Zr-Ag compound Zr4Ag in I4/mmm
functional: DFT-r2SCAN
volume per atom: 21.9 Å^3/atom